Computed values

ordered GaSb0.75As0.25 [R3m, no. 160]; PBEsol; density 5.502 g/cm³; mean distance to the nearest neighbour 2.572 Å; lattice constant a 4.250 Å; lattice constant c 41.61 Å; mean distance from the Sb site to its 4 nearest neighbours 2.627 Å
hafnium orthosilicate [R-3m, no. 166]; PBEsol; mean electron effective mass 0.84 electron masses
O3-sodium ferrite; PET-OMat-S (machine-learned potential) (remark: not the ground state); energy relative to the P41212 structure -55.74 meV/atom
Cs2CuAsBr6 [Fm-3m]; PBEsol; volume 30.0 Å³ per atom